Calculated properties

| Formula | Space group | Functional | Remark | ΔE$_{mix}$ vs. P$\bar{3}$1m BaW$_2$O$_6$ and P$\bar{3}$1m BaMo$_2$O$_6$ [meV/atom] |
|---|---|---|---|---|
| BaMoWO$_6$ | P312 | SOGGA | doubtful: the cell and its end members may not have kept one structure | -35.42 |